First-principles data

Crystal	Symmetry	Theory	Result
Zr-Pt compound Zr2Pt	I4/mcm, tetragonal	r²SCAN	N(EF) with SOC 1.00 per eV per atom; cohesive energy with SOC 6.27 eV/atom
Y2CoIr3Ga4	P-4m2	r²SCAN	N(EF) with SOC 0.45 per eV per atom
Sc-Hf compound Sc3Hf4	P6_3/m, hexagonal	r²SCAN	N(EF) with SOC 1.06 per eV per atom; cohesive energy with SOC 5.15 eV/atom
Nb-Ni-Sn compound NbNi15Sn4	P4/mmm, tetragonal	r²SCAN	N(EF) with SOC 0.20 per eV per atom
strontium platinum silicide (Sr3Pt4Si4)	Immm, orthorhombic	r²SCAN	N(EF) with SOC 0.40 per eV per atom
YPt2GeSi	P4/nmm	r²SCAN	N(EF) with SOC 0.48 per eV per atom
Zr-Pt-Cu-Al compound Zr3Pt2CuAl3	P-62m, hexagonal	r²SCAN	N(EF) with SOC 0.51 per eV per atom; cohesive energy with SOC 5.53 eV/atom
scandium gold germanide (ScAuGe)	P-62m, hexagonal	r²SCAN	N(EF) with SOC 0.17 per eV per atom
Sc-Au-Ga compound Sc2Au3Ga5	Cmc2_1, orthorhombic	r²SCAN	N(EF) with SOC 0.26 per eV per atom
DyAgSn	P63mc	r²SCAN	N(EF) with SOC 0.12 per eV per atom
Ta-Nb-Co compound Ta3Nb4Co6	R-3m, rhombohedral	r²SCAN	N(EF) with SOC 0.90 per eV per atom; cohesive energy with SOC 5.94 eV/atom
plutonium magnesium tin hydride (PuMgSnH)	P4/nmm, tetragonal	r²SCAN	N(EF) with SOC 0.73 per eV per atom
SnNb4B2P	P-6m2, hexagonal	r²SCAN	N(EF) with SOC 0.38 per eV per atom
Zr3Mn2Au	P4/mmm	r²SCAN	N(EF) with SOC 0.70 per eV per atom
Zn2Ir2Co2TiHf	P-4m2, tetragonal	r²SCAN	N(EF) with SOC 0.30 per eV per atom; cohesive energy with SOC 4.99 eV/atom
CuNaSbTe3	P2_1/m, monoclinic	r2SCAN+rVV10	N(EF) with SOC 0.41 per eV per atom
Cr-Fe-Ir compound Cr2FeIr3	Cmmm, orthorhombic	r²SCAN	N(EF) with SOC 0.65 per eV per atom; cohesive energy with SOC 5.38 eV/atom
nickel manganese iodide (NiMnI6)	C2/m, monoclinic	r2SCAN+U+rVV10	N(EF) with SOC 0.54 per eV per atom
Ti-Ta-Mo compound Ti3TaMo8	Immm, orthorhombic	r²SCAN	N(EF) with SOC 0.64 per eV per atom
YHf2Ga9	P4/mmm	r²SCAN	N(EF) with SOC 0.30 per eV per atom
Ta4Ir	I4/m	r²SCAN	N(EF) with SOC 0.52 per eV per atom; cohesive energy with SOC 7.64 eV/atom
Sr-Au compound Sr2Au3	R-3m, rhombohedral	r²SCAN	N(EF) with SOC 0.49 per eV per atom
Ca-Co-Ir compound Ca2CoIr3	R-3m, rhombohedral	r²SCAN	N(EF) with SOC 0.84 per eV per atom; cohesive energy with SOC 5.07 eV/atom
titanium platinum silicide (TiPt7Si2)	I4/mmm, tetragonal	r²SCAN	N(EF) with SOC 0.28 per eV per atom; cohesive energy with SOC 5.81 eV/atom